First-principles data

Compound & Symmetry & Theory & Result \\
\hline
orthorhombic Ge2 Mo1 Si4 Zr2 & C222 & r2SCAN & density 6.208 g/cm³; mean distance to the nearest neighbour 2.644 Å; lattice constant a 4.895 Å; lattice constant b 8.682 Å; lattice constant c 6.747 Å; mean distance from the Zr site to its 10 nearest neighbours 2.803 Å \\
orthorhombic Mo2 Nb3 Rh1 & Cmmm & r2SCAN & density 9.647 g/cm³; mean distance to the nearest neighbour 2.758 Å; lattice constant a 4.540 Å; lattice constant b 13.61 Å; lattice constant c 6.390 Å; mean distance from the Rh site to its 8 nearest neighbours 2.797 Å \\
cubic N1 Se2 & Im$\bar{3}$ & r2SCAN+D3(BJ) & density 4.114 g/cm³; mean distance to the nearest neighbour 1.711 Å; lattice constant a 9.409 Å; mean distance from the Se site to its first shell of neighbours 1.711 Å \\
orthorhombic Se8 Sn1 W3 & Imm2 & r2SCAN+D3(BJ) & density 8.151 g/cm³; mean distance to the nearest neighbour 2.552 Å; lattice constant a 3.364 Å; lattice constant b 25.76 Å; lattice constant c 6.122 Å; mean distance from the Sn site to its 6 nearest neighbours 2.690 Å \\
monoclinic Ge2 Pd1 & C2/m & r2SCAN & density 7.942 g/cm³; mean distance to the nearest neighbour 2.548 Å; lattice constant a 8.561 Å; lattice constant b 3.869 Å; lattice constant c 7.463 Å; β of the conventional cell 121.6 ° \\
orthorhombic C1 Ge3 Pb2 Si2 & Cmm2 & r2SCAN & density 6.383 g/cm³; mean distance to the nearest neighbour 2.229 Å; lattice constant a 7.142 Å; lattice constant b 8.176 Å; lattice constant c 6.242 Å; mean distance from the Pb site to its 4 nearest neighbours 2.718 Å \\
CuSbSeTe & R-3m & r2SCAN+D3(BJ) & density 6.427 g/cm³; mean distance to the nearest neighbour 2.682 Å; lattice constant a 4.139 Å; lattice constant c 40.95 Å; mean distance from the Sb site to its 3 nearest neighbours 2.785 Å \\
trigonal Cr1 Hf1 Mn1 O6 & P312 & r2SCAN & density 6.834 g/cm³; mean distance to the nearest neighbour 1.913 Å; lattice constant a 4.873 Å; lattice constant c 4.507 Å; mean distance from the Hf site to its 6 nearest neighbours 2.086 Å \\